Computed values

A nanosheet of BN in P-6m2 (3 ML) was studied in r2SCAN+rVV10, where its cleavage energy equals 0.41 J/m2. Within PBEsol, InAlCTe in R3m is found to have a density of states within about 0.2 eV of the Fermi level of 0.269 states/eV per atom and a mean Fermi velocity of 7.435 10⁵ m/s. TiAgAl$_2$ in P4/mmm was studied in r2SCAN+D3(BJ)-ATM, where its density of states within about 0.2 eV of the Fermi level equals 0.483 states/eV per atom, its mean Fermi velocity equals 4.491 10⁵ m/s, its shear modulus (Hill average) equals 56.37 GPa, its Young's modulus (Hill average) equals 146.3 GPa, its elastic constant C11 equals 212.6 GPa and its elastic constant C12 equals 50.35 GPa. Within PW91, ordered Cd$_{0.5}$Zn$_{0.5}$Te in R3m is found to have a calculated band gap of 0.64 eV.